{"compound": "HfNbCr", "space_group": "Imma", "method": "r2SCAN meta-GGA", "zz component of the Hf electric-field-gradient tensor in its principal axis system [×10²¹ V/m²]": -4.20, "EFG asymmetry (Hf)": 0.25, "magnitude of CQ(Hf) [MHz]": 342, "highest nuclear quadrupole resonance frequency of hafnium [MHz]": 72.9, "zz component of the Nb electric-field-gradient tensor in its principal axis system [×10²¹ V/m²]": 5.11, "EFG asymmetry (Nb)": 0.94}
{"compound": "LiPtAl2", "space_group": "Fm-3m", "method": "r2SCAN meta-GGA", "average Bader charge of Li [e]": 0.84, "average Bader charge of Pt [e]": -4.44, "average Bader charge of Al [e]": 1.80}